Simulation summary

formula & symmetry & case & method & mean atomic volume [Å3/atom] \\
\hline
W2AlNi & No. 25 & at 8 GPa & DFT-PBEsol & 13.6 \\